crystal & space group & theory & remark & result \\
\hline
InGa2B2Bi5 & R3m & optB88-vdW & doubtful: it includes the strain energy of another functional's geometry & heat of formation 0.5 eV per atom \\
BaSr2La & No. 123 & PET-OMAD-S (machine-learned potential) & doubtful: it relaxed to a cell whose proportions differ from the given one's by over 8% & atomic volume 47 Å^3/atom \\